First-principles data

formula  symmetry  case  functional  remark  result
hydroxylated α-Al2O3(0001), with 15.3 bridging OH per nm²  -  Al atom (in AlHO; bonded to O, and to 3 O of the surface) of the adsorbed product of the step (O)2AlCl* + H2O → (O)2Al(OH)* + HCl (earlier: AlCl3 monomer binds at O-H and loses Cl as HCl, then the grafted group loses Cl as HCl to another O-H), coverage 0.73 per nm²  HSE06 ΔSCF on r2SCAN+rVV10 geometries  not checked against measurements; the product may have lower forms  ΔBE(Al 2p3/2) vs. gas-phase AlCl3 (reference Al bonded to 3 Cl) -5.22 eV
hexagonal BN  P6_3mc  B4 structure, fully relaxed (pure) shear in the (0001)[2-1-10] system  r²SCAN  -  strain perpendicular to the slip plane at a shear strain of 1.4% 0.0 %; strain perpendicular to the slip plane at a shear strain of 3.5% 0.0 %; strain perpendicular to the slip plane at a shear strain of 7% 0.1 %; strain perpendicular to the slip plane at a shear strain of 10.5% 0.3 %; strain perpendicular to the slip plane at a shear strain of 14% 0.5 %; strain perpendicular to the slip plane at a shear strain of 17.5% 0.8 %